Simulation summary

[BEEF-vdW] Pb4C3Ge in I-42m, tetragonal: DOS within ~0.2 eV of E_F = 0.138 states/eV per atom
[GGA-PBEsol] SnPbIn2Rb2 in P4mm, tetragonal, +5.4% [001]/[110] shear strain (remark: doubtful): DOS within ~0.2 eV of E_F = 0.190 states/eV per atom
[AM05+SOC] TiV3 in P4/mmm: DOS within ~0.2 eV of E_F = 2.021 states/eV per atom
[GGA-PBEsol] AgPdRhZr in Pmmm, orthorhombic: DOS within ~0.2 eV of E_F = 0.207 states/eV per atom, Fermi-surface average of v_F = 3.910 10⁵ m/s
[HLE17] WC-type RuB, (11-20) plane strained biaxially by +1.2%: DOS within ~0.2 eV of E_F = 0.320 states/eV per atom, Fermi-surface average of v_F = 6.138 10⁵ m/s
[r2SCAN-L] InPt2Mg in I4/mmm, tetragonal, (001)-plane biaxial strain: +3%, cell clamped out of plane: DOS within ~0.2 eV of E_F = 0.443 states/eV per atom, Fermi-surface average of v_F = 6.788 10⁵ m/s, strain energy = 26.13 meV atom⁻¹, ⟨σ_∥⟩ (tension positive) = 7.454 GPa
[SG4] Sn3PbSi2 in Imm2: DOS within ~0.2 eV of E_F = 0.083 states/eV per atom
[GGA-PBEsol] A15 RhNb3, (111) plane strained biaxially by +1%: DOS within ~0.2 eV of E_F = 0.792 states/eV per atom, strain energy = 2.958 meV atom⁻¹, ⟨σ_∥⟩ (tension positive) = 2.809 GPa